Simulation summary

AuBi2 (Fm-3m); MACE-MPA-0 (machine-learned potential); formation energy from the elements -0.03 eV atom⁻¹
In3AlP3As (Aem2); LAK (remark: doubtful: it includes the strain energy of another functional's geometry); formation energy from the elements -0.50 eV atom⁻¹